First-principles data

* AcRb2S4Sc (P2/m, No. 10): r2SCAN+rVV10 shifted to the HSE06 gap zero-frequency electronic refractive index 2.17, electronic contribution to the dielectric constant 4.70, RI at 589 nm 2.29, Δn(λ → ∞) 0.116, Δn at 589 nm 0.157, Abbe no. 12
* Np2S6Tl3U (C2/m, No. 12): r2SCAN+rVV10 occupation n_6s per Tl atom 1.9, normalized first moment of the occupied Tl 6s projected density of states about the VBM -5.72 eV, occupation n_6p per Tl atom 0.9, occupation n_6d per U atom 2.1, occupation n_5f per U atom 3.1, normalized first moment of the occupied U 5f projected density of states about the VBM -0.59 eV
* AlBi2LiRb2 (Ibam, No. 72): r2SCAN shifted to the HSE06 gap+SOC calculated onset energy in excess of the band gap E_g 0.04 eV, threshold energy for direct absorption of 10 per micrometer 1.68 eV, optical absorption coefficient for vertical transitions at a wavelength of 589 nm 25 per μm, ideal solar cell efficiency for a 0.5 μm thick absorber with direct absorption only 16.4 %
* Pd8TaZn2 (C2/m, No. 12): r²SCAN average Bader charge of Ta 1.66 e, average Bader charge of Pd -0.33 e, average Bader charge of Zn 0.50 e